Calculated properties

- lithium nickel manganese oxide (Li5NiMn2O8) (#12): r2SCAN+U E_form -1.99 eV atom⁻¹